crystal; case; method; remark; core-level Hf 4f7/2 binding energy (from the vacuum level of the adsorbate-free surface, calibrated to one measured line) [eV]
hydroxylated m-HfO2(-111) slab with 2.3 singly coordinated and 2.3 bridge-bonded OH groups per nm² of surface; "surface Hf atom (bonded to 6 O, and to N of the adsorbate; 1.8 Å below the adsorbate-free surface's top heavy atom; one of 2 alike) beside reacted Zr(NMe2)4 (split into C6H18N3Zr (on Hf and O) and C2H7N (with H from the slab, with no bond to the surface)), coverage 0.76 per nm²"; r2SCAN ΔSCF on r2SCAN+rVV10 geometries; "its lab check passed, but had no case like this; its calibration, in a metal, may not carry over; other products may be lower; less sure for a transition metal in a compound"; 21.28